With GGA-PBEsol, we obtain for Ba4GaAl5MoO16 in No. 119 a density of 4.03 g/cm³ and an energy above competing phases of 7 meV/atom. Calculations on CsRbHgGe in No. 40 with r2SCAN+rVV10 yield a density of 5.37 g/cm³, an energy above competing phases of 32 meV/atom and a cohesive energy of 1.85 eV/atom. Calculations on InGa2P3 in No. 44 with r2SCAN+rVV10 yield a density of 4.42 g/cm³, an energy above competing phases of 15 meV/atom and a cohesive energy of 3.67 eV/atom. Calculations on Ti3N3F2 in No. 139 with r²SCAN yield a density of 4.37 g/cm³, an energy above competing phases of 21 meV/atom, a cohesive energy of 6.15 eV/atom and a states at Fermi level of 0.32 per eV per atom. Calculations on AgAl5 in No. 194 with r²SCAN yield a density of 4.16 g/cm³, an energy above competing phases of 13 meV/atom, a cohesive energy of 3.47 eV/atom and a states at Fermi level of 0.36 per eV per atom. With r²SCAN, we obtain for Zr2S3Cl in No. 166 a density of 3.72 g/cm³, an energy above competing phases of 94 meV/atom, a cohesive energy of 5.39 eV/atom and a states at Fermi level of 0.53 per eV per atom. Calculations on Na3LiBe2F8 in No. 12 with r²SCAN yield a density of 2.70 g/cm³ and a cohesive energy of 4.65 eV/atom. Calculations on Na2CuTiO4 in No. 2 with r2SCAN+U yield a density of 4.32 g/cm³ and an energy above competing phases of 29 meV/atom. Calculations on TlCo4NbO7 in No. 186 with r2SCAN+U yield a density of 6.50 g/cm³. Calculations on BeAl2TiO6 in No. 62 with r2SCAN+U yield a density of 3.91 g/cm³ and an energy above competing phases of -7 meV/atom. With r²SCAN, we obtain for Ba2TaO4 in No. 139 a density of 7.69 g/cm³, an energy above competing phases of 36 meV/atom, a cohesive energy of 6.37 eV/atom and a states at Fermi level of 0.29 per eV per atom. With r²SCAN, we obtain for Ga3Rh5O12 in No. 146 a density of 7.39 g/cm³, an energy above competing phases of 53 meV/atom and a cohesive energy of 4.79 eV/atom. Calculations on CsNaGa2Sb8 in No. 31 with r2SCAN+rVV10 yield a density of 5.32 g/cm³, an energy above competing phases of 18 meV/atom and a cohesive energy of 2.79 eV/atom. With GGA-PBEsol, we obtain for Y9HgTaW5O32 in P2 a density of 7.31 g/cm³ and an energy above competing phases of 36 meV/atom. With r²SCAN, we obtain for ZrNb2Pb in No. 131 a density of 9.91 g/cm³, an energy above competing phases of 166 meV/atom, a cohesive energy of 5.33 eV/atom and a states at Fermi level of 1.45 per eV per atom. With r²SCAN, we obtain for LiScIrP in No. 216 a density of 8.18 g/cm³, an energy above competing phases of 262 meV/atom and a cohesive energy of 4.87 eV/atom.